First-principles data

When the reaction [O]* + MoCl5 → Cl* + [O]MoCl4 at a full inhibitor layer of butanoic acid (bound by nPrCOOH → C4H7O* + O* + ½ H2; 3.9 per nm²) on bare Mo(110) surface (surface cell area 1.54 nm²) is calculated with r2SCAN+rVV10 (remark: not checked against measurements), the apparent barrier (transition state vs. separated reactants) is -0.70 eV, the ΔEr for forming the adsorbed products from the non-interacting reactants is -1.46 eV and the reaction energy to the fully separated products, referenced to the separated reactants is 0.13 eV.
When Ge on Zn's site in ZnTe [F-43m] is calculated with DD-RSH-CAM (remark: a further charge may be stable), the highest stable charge state is 2 e.
When gaseous IrCl(CO)3 is calculated with PBE0-D3(BJ), the dipole moment μ is 2.28 D, the E(HOMO) is -7.77 eV, the computed frontier orbital energy gap is 4.61 eV, the zero-point vibration energy is 70.8 kJ/mol and the standard molar entropy S°_m(298 K) is 401 J/(mol K).
When a C atom (bonded to H, 2 C and Y; one of 15 alike) of gaseous tris(cyclopentadienyl)yttrium (YCp3) (isolated gas-phase molecule) is calculated with HSE06 ΔSCF on r2SCAN+rVV10 geometries (remark: its lab check passed, but lacked some of these elements), the C 1s binding energy (referenced to the vacuum level, calibrated to one measured line) is 289.69 eV and the ΔEB(C 1s) relative to C bound to 4 H in CH4(g) is -1.16 eV.